compound & case & method & R(H-Si) in the transition-state geometry, new bond [Å] & R(H-Cl) in the transition-state geometry, new bond [Å] & d(H–H) at the TS (bond cleaved) [Å] & R(Si-Cl) in the transition-state geometry, bond broken [Å] & lower bound on the imaginary frequency of the transition state [cm⁻¹] \\
\hline
Cl-covered Si(001)-2×1 & reaction H2(g) + Cl* → H* + HCl(g) (exchange with a surface group; the two bonds swap partners) at a surface Si atom, 2.36 nm² cell & r2SCAN+rVV10 & 1.70 & 1.75 & 0.89 & 2.64 & 650 \\